CaY2Zn2 (space group P4/mbm); r2SCAN+rVV10 (remark: doubtful: it includes the strain energy of another functional's geometry); ΔE$_{f}$: -0.23 eV atom⁻¹